First-principles data

H-covered Si(110) surface, apart from the reacting sites, reaction SiH2Cl* + H* → SiH2* + HCl(g) (elimination from an adsorbed fragment; the group's Cl leaves with the other site's H) at two bonded surface atoms (Ge-SiH2Cl and Ge-H), A = 1.25 nm² per surface cell | HSE06-D3(BJ)//r2SCAN+rVV10 with a CCSD(T) cluster correction (remark: not checked against measurements; no saddle was found; the path's product lies well above the lowest) | activation energy 3.08 eV
bare Mo(110) surface, reaction Mo(NtBu)2(NMe2)2 → Mo(NtBu)(NMe2)2* + NtBu* (Mo(NtBu)2(NMe2)2 = bis(tert-butylimido)bis(dimethylamido)molybdenum), A = 1.54 nm² per cell | r2SCAN+rVV10 (remark: this method missed its lab check on barriers) | barrier height measured from the adsorbed state 0.47 eV | transition-state energy relative to the separated reactants -4.83 eV
SiO2(101) surface (α-cristobalite) bearing 4.9 OH/nm² as single silanols, reaction O-SiH3* + NH3 → O-SiH2(NH2)* + H2 (co-reactant's ligand exchange; following O-H* + SiH3(NiPr2) → O-SiH3* + HNiPr2; the grafted Si is bonded to one O of the surface), A = 1.63 nm² per surface cell | RPBE//r2SCAN+rVV10 (remark: r2SCAN+rVV10 missed its lab check on barriers; a higher saddle may lie on the way) | ΔE‡ (from the adsorbed state) 1.45 eV | transition-state energy relative to the separated reactants 1.05 eV | reverse reaction barrier relative to the adsorbed product state 1.64 eV
clean Si(001)-(2×1) surface with rebonded SB step edges, reaction GeCl2(g) → GeCl2* (addition to dangling bonds; the Ge atom bridges the two sites) at the two atoms of the upper terrace's last dimer (bare Si and bare Si), A = 4.73 nm² per surface cell | r2SCAN+rVV10 (remark: this method missed its lab check on barriers; a lower path may exist; a structure isn't fully relaxed; other bonds change too; the steps were kept buckled, though a level form with spins is lower in some methods) | activation energy from the start of the reaction path 0.72 eV
bare Cu(110) surface, etch step XeF2(g) → F (on 2 Cu) + XeF (on 2 Cu) (XeF2 breaking its Xe-F bond), surface area of 1.08 nm² per cell | r2SCAN+rVV10 (remark: not checked against measurements; no saddle was found) | activation energy from the initial state 0.00 eV
4H-SiC(000-1) with single-bilayer steps and hydrogen passivation everywhere but the reaction site, reaction SiHCl3(g) → SiCl3* + H* (dissociative adsorption; SiCl3 goes to the C atom and H to the Si atom) at an atom of a step's edge and a top atom bonded to it (bare Si and bare C), A = 2.62 nm² per surface cell | HSE06-D3(BJ)//r2SCAN+rVV10 (remark: r2SCAN+rVV10 missed its lab check on barriers) | ΔE‡ (from the adsorbed state) 0.22 eV | transition-state energy relative to the separated reactants -0.47 eV | activation energy for the back reaction 3.03 eV | overall energy barrier (largest rise from any state to a later one) 0.22 eV
borosilicate glass with a 4:15 molar ratio of boron to silicon (model composition Si30B8O72), reaction B-O + NH3 → B-NH2 + H-O of one molecule with one B-O bond, B–O scission at a site chosen as representative, 1.36 Å bond, target B bound to 3 O, leaving-group O shared by 1 B and 1 Si with a bridging angle of 145° | PBE0-D3(BJ) on r2SCAN+rVV10 geometries (remark: barely checked against measurements; the glass is a bond-switching model; other bonds change too; probably about 0.2 eV too low, to judge by coupled cluster on molecules; includes the molecule's move from another atom, where it may react more easily) | energy barrier relative to the most stable pre-reaction complex at the bond 1.83 eV
amorphous HfO2 slab terminated by 6.7 F per nm², reaction aniline → NHPh* + H* (by N-H scission), A = 1.19 nm² per cell | ωB97M-V//r2SCAN+rVV10 (remark: r2SCAN+rVV10 missed its lab check on barriers; includes a rearrangement of the surface; one patch of a glass that a learned potential made; the slab has a lower form) | barrier height measured from the adsorbed state 1.36 eV
H-terminated Ge(100)-(2×1) with one H per dimer atom, reaction Ge-H* + Hf(NMe2)4 → Ge-NMe2* + HfH(NMe2)3 (ligand's swap with surface hydrogen), A = 1.28 nm² per surface cell | rev-vdW-DF2//r2SCAN+rVV10 (remark: not checked against measurements; a lower path may exist) | ΔE‡ (from the adsorbed state) 0.97 eV | transition-state energy relative to the separated reactants 0.37 eV | reverse reaction barrier relative to the adsorbed product state 0.18 eV | overall reaction barrier, maximum energy rise from any state to a subsequent state, including product desorption 1.47 eV
AlN(0001), with three F for every four top Al atoms, etch step *AlF2 + HF(g) → *AlF2-F + H (on 1 N) (HF splitting its H-F bond), simulation cell of 1.00 nm² | r2SCAN+rVV10 (remark: not checked against measurements; the polar slab has an unscreened field) | barrier height ΔE‡ above the adsorbed pre-reaction complex 1.29 eV | transition-state energy relative to the separated reactants -0.47 eV
hydroxylated anatase TiO2(001), with 4.7 terminal OH per nm², etch step *Ti + *OH + HF(g) + HF(g) → *Ti-F + HF(g) + H2O(g) (HF turning OH into H2O, with a second HF as the proton's relay), 1.28 nm² cell | r2SCAN+rVV10 (remark: not checked against measurements) | barrier height measured from the adsorbed state 0.31 eV | transition-state energy relative to the separated reactants -0.99 eV
β-Si3N4(0001) with a NH2 coverage of 6.0 nm⁻² and a NH coverage of 6.0 nm⁻², etch step (*N)SiF3 + HCOOH(g) → *NH + SiF3(OCHO)(g) (HCOOH breaking the last Si-N back bond; once the site has reacted with 2 HF), surface area of 1.50 nm² per cell | ωB97M-V//r2SCAN+rVV10 with a CCSD(T) cluster correction (remark: r2SCAN+rVV10 missed its lab check on barriers) | barrier height measured from the adsorbed state 0.95 eV | transition-state energy relative to the separated reactants 0.28 eV | backward barrier from an intermediate 1.22 eV | overall activation energy with desorption included, taken as the largest climb from any state to a later one 0.95 eV
hydroxylated hexagonal La2O3(0001) (10.0 OH nm⁻²), reaction O-H* + Hf(NEtMe)4 → O-Hf(NEtMe)3* + HNEtMe (first ligand exchange), A = 1.20 nm² per surface cell | rev-vdW-DF2//r2SCAN+rVV10 (remark: r2SCAN+rVV10 missed its lab check on barriers; crowded by its periodic images) | ΔE‡ (from the adsorbed state) 0.25 eV | transition-state energy relative to the separated reactants -1.26 eV | reverse reaction barrier relative to the adsorbed product state 1.14 eV
hydroxylated monoclinic ZrO2(-111), with 4.5 bridging OH per nm², reaction O-H* + HfCpCl3 → O-HfCl3* + CpH (HfCpCl3 = trichloro(cyclopentadienyl)hafnium), 1.33 nm² cell | optB88-vdW//r2SCAN+rVV10 (remark: r2SCAN+rVV10 missed its lab check on barriers; a higher saddle may lie on the way; includes a rearrangement of the surface) | barrier height measured from the adsorbed state 0.99 eV
fluorinated α-phase Al2O3(0001) with 15.3 F per square nanometre, ligand transfer F* + HCl → Cl* + HF, which hands Cl to a top Al atom (originally bonded to 3 O and 3 F), surface area of 1.37 nm² per cell | r2SCAN+rVV10 (remark: this method missed its lab check on barriers; a lower path may exist) | barrier height measured from the adsorbed state 3.32 eV | transition-state energy relative to the separated reactants 3.17 eV | activation energy of the reverse reaction, measured from the adsorbed products 2.17 eV | overall activation energy with desorption included, taken as the largest climb from any state to a later one 3.32 eV
bare W(110) surface, reaction AcOH → C2H3O2* + H* (by C-H scission; AcOH = acetic acid), A = 1.13 nm² per cell | rev-vdW-DF2//r2SCAN+rVV10 (remark: r2SCAN+rVV10 missed its lab check on barriers; the adsorbed molecule has a nearly broken bond) | barrier height measured from the adsorbed state 0.86 eV